Computed values

We ran optB88-vdW//rev-vdW-DF2 on the (Cp)* → CHCHCHCHCH* step on the Mo(110) surface (remark: not checked against measurements) and found that its reaction energy with each species adsorbed separately is -0.52 eV.
We ran rev-vdW-DF2 on bond scission in adsorbed CCHCHC to give 2 CHC* on Ru(10-11) (remark: not checked against measurements) and found that its reaction energy with each species adsorbed separately is 0.20 eV.